{"compound": "Cd2GaIn3O8", "space_group": "R-3m", "method": "rSCAN", "remark": "doubtful: it includes the strain energy of another functional's geometry", "formation energy [eV per atom]": -1.75}
{"compound": "ordered HgSe0.5Te0.5", "space_group": "P3m1", "system": "on the lattice of Cd2SeTe", "method": "DFT (PBE)", "K_0 [GPa]": 42}
{"compound": "ordered Sr0.5Ca0.5NbO3", "space_group": "P4/mmm", "method": "SevenNet-0 (machine-learned potential)", "volume per atom [Å3/atom]": 13.5}
{"compound": "Hf2CN", "space_group": "R-3m", "method": "r2SCAN meta-GGA", "remark": "doubtful: it includes the strain energy of another functional's geometry", "formation energy [eV per atom]": -1.65}